We ran collision theory for hard spheres 5 Å across on the gas-phase reaction of Ru(C6H6) with SiH4 giving the oxidative-addition product RuH(C6H6)(SiH3) (remark: not checked against measurements; no saddle was found, and the real rate may be far lower; one step's saddle wasn't found in DFT; needs a change of spin, so may be far slower; may be far slower at low pressure) and found that its log₁₀ k_∞ at 100 °C (upper limit, triplet PES, k_∞ in cm³ molec⁻¹ s⁻¹) is -9.4, its log₁₀ k_∞ at 200 °C (upper limit, triplet PES, k_∞ in cm³ molec⁻¹ s⁻¹) is -9.3, its log₁₀ k_∞ at 300 °C (upper limit, triplet PES, k_∞ in cm³ molec⁻¹ s⁻¹) is -9.3 and its log₁₀ k_∞ at 400 °C (upper limit, triplet PES, k_∞ in cm³ molec⁻¹ s⁻¹) is -9.2.

When an isolated neutral Sc–As atom pair (head-on impact, CM-frame energies, lowest electronic state obtained) is calculated with scalar-relativistic r2SCAN (remark: not checked against measurements), the apsis of the collision at 1000 eV is 0.533 Å and the apsis of the collision at 3000 eV is 0.368 Å.

When gaseous CF3CH2CHF2 (name: 1,1,1,3,3-pentafluoropropane) is calculated with ωB97M-V//ωB97X-D3(BJ), the F 2p component of the MO emptied upon vertical ionization is 52 %, the C 2p component of the MO emptied upon vertical ionization is 32 %, the H 1s component of the MO emptied upon vertical ionization is 12 % and the root-mean-square radius of the orbital emptied on vertical ionisation is 1.7 Å.

We ran HSE06-D3(BJ)//r2SCAN+rVV10 on the reaction Hf(HCOO)3* + F* + HCOOH(g) → Hf(HCOO)4* + HF(g) at a top Hf atom (originally bonded to 6 F) on amorphous HfF4 (1.39 nm² cell) (remark: not checked against measurements; one site of one small amorphous model) and found that its reaction energy of the ligand's uptake is 0.09 eV.

We ran r2SCAN on r2SCAN+rVV10 geometries on an O atom (bonded to C and Si, and to Mo of the surface) of intact adsorbed SiMe3(OMe) on Mo(110) (clean surface) (coverage 0.89 × 10¹⁴ cm⁻²) and found that its ground-state q_Bader(O) is -1.39 e, its final-state Bader charge of O, including the core-hole charge is -0.84 e and its core-hole-induced increase in the adsorbate's Bader electron count (overestimates CT) is 0.37.

When dissociative ionization of gas-phase CHF2CHF2 by electron impact to give CHF2CHF⁺ + F + 2e⁻ (parent molecule: 1,1,2,2-tetrafluoroethane) is calculated with PBE0-D3(BJ)//ωB97X-D3(BJ), the thermochemical onset at 0 K is 14.27 eV.

When an interstitial W atom in orthorhombic Ta3N5 is calculated with DD-RSH-CAM (remark: this charge state isn't settled), the nearest-neighbour W–N distance, charge state +6 is 1.97 Å, the nearest-neighbour W–N distance, charge state +4 is 2.14 Å and the nearest-neighbour W–N distance, charge state +2 is 2.17 Å.

When the reaction CH3C(CH2)C(CH3)CH3* → dmbd* + H* on Ru(10-11) (dmbd: 2,3-dimethylbutadiene) is calculated with r2SCAN+rVV10//rev-vdW-DF2 (remark: the same calculation in rev-vdW-DF2 missed its lab check), the activation energy from the adsorbed reactant is 0.10 eV.

We ran DD-r2SCAN on Pt substituting for Si in 4H-SiC (space group P63mc, #186) (at the h site of Si, total magnetic moment 1 μ_B for q = +1 and 2 μ_B for q = 0) (remark: the spin is unsure) and found that its (0/+) defect level above the top of the valence band is 1.27 eV and its (0/+) defect level below the bottom of the conduction band is 2.23 eV.

When an In atom (bonded to 6 O; 2.82 Å from the defect) at interstitial H (charge +1; as a hydroxyl; nearest metals Zn at 2.5 Å, Zn at 2.6 Å, In at 2.7 Å, In at 2.8 Å and Ga at 2.9 Å) in amorphous phase of In-Ga-Zn-O with 1:1:2 cation stoichiometry is calculated with HSE06 on r2SCAN geometries (remark: such values missed their lab check, which had only other elements; a learned potential made the glass; includes a lasting rearrangement of the glass), the QCC C_Q for In-115 is 197 MHz.

When wurtzite Al0.83Sc0.17N with In on 4.17% of the cation sites (stress-free, one quasi-random Al38Sc8In2N48 cell, uniform polarization reversal through the layered hexagonal structure) is calculated with DFT-PBEsol (remark: the same calculation in r2SCAN+rVV10 missed its lab check; real films switch at far lower fields), the intrinsic coercive field from max. dE/dP along the path, forward switching is 19.5 MV/cm and the backward intrinsic coercive field (maximum-slope estimate from the switching path) is 19.5 MV/cm.

We ran r2SCAN+rVV10 on a single In atom adsorbed on the bare Ta-terminated θ-TaN(0001) surface (without surface reaction) (remark: this method missed its lab check; the program warned about an electronic state; the slab's magnetism may be an artefact) and found that its energy gain on adsorption of an isolated atom, E(slab) + E(free atom) − E(adatom/slab) is 3.48 eV.

We ran DFT (r2SCAN) on Al-terminated CsCl-type NiAl(100) under a thin melt-quenched SiC layer (44×10¹⁴ atoms/cm² in the layer, 2-sample average, 131 Å² lateral cell) (remark: not checked against measurements; a learned potential made the layer) and found that its k∥-conserving fraction of electron reflection is 0.38 and its interband reflection probability of electrons is 0.13.

We ran HSE06 on r2SCAN geometries on a Ga atom (bonded to 4 O; to 5 O without the defect; 2.60 Å from the defect) at an O vacancy holding one H (charge -1; as H on metal; the missing O was bonded to 1 In, 2 Ga and 1 Zn; nearest metals Zn at 1.6 Å, In at 2.0 Å, Ga at 2.3 Å, In at 3.2 Å and Ga at 3.4 Å) in low-density amorphous InGaZnO4 (5.24 g/cm³) (remark: such values missed their lab check; a learned potential made the glass; it may ionize in a larger cell; metals trap two of the electrons, and in HSE06 such forms are almost never as stable as charge +1; the sign means little, as η is near 1) and found that its ⁷¹Ga NMR quadrupolar coupling parameter C_Q is -21.5 MHz.

When MoO2Br2 adsorbed on a full inhibitor layer of acetic acid (bound by AcOH + OH* → C2H3O2* + H2O; 3.4 per nm²), less one molecule per cell, on amorphous SiO2 with 4.1×10¹⁴ OH/cm² (1.45 nm² periodic slab model) is calculated with transition-state theory on optB88-vdW//r2SCAN+rVV10 (remark: not checked against measurements; one patch of a glass that a learned potential made; the slab has a lower form; with estimated vibrations), the Arrhenius activation energy of molecular desorption at 400 °C is 0.85 eV, the decadic logarithm of the molecular desorption rate constant in s⁻¹ at 250 °C is 9.5, the decadic logarithm of the molecular desorption rate constant in s⁻¹ at 400 °C is 11.4 and the decadic logarithm of the molecular desorption rate constant in s⁻¹ at 550 °C is 12.5.

When SiBrCH3(a) → CH3(a) + SiBr(a) on the Si-terminated (111) surface of TiSi2 with the C54 structure is calculated with harmonic transition-state theory on r2SCAN+rVV10//rev-vdW-DF2 (remark: the same calculation in rev-vdW-DF2 missed its lab check on barriers), the log10 k_f(200 °C) in s⁻¹ is -2.9, the log10 k_f(300 °C) in s⁻¹ is -0.2 and the log10 k_f(400 °C) in s⁻¹ is 1.8.